SrAl$_{2}$SnO$_{6}$ (strontium aluminum tin oxide) (space group R32, #155)
functional: HSE06@PBE
calculated band gap: 2.1 eV

SrMnOTe (space group Cmcm)
functional: r²SCAN
calculated band gap: 0.0 eV

NiSnSe (space group P213), -1% biaxial strain in the (111) plane
functional: GGA-PBE
density of states within about 0.4 eV of the Fermi level: 0.360 states/eV per atom
energy relative to the unstrained cell: 1.900 meV/atom
mean in-plane stress, positive in tension: -1.559 GPa

V-Sn compound VSn$_{2}$ (space group Fddd, #70)
functional: MACE-MPA-0 (machine-learned potential)
formation energy: -0.1 eV/atom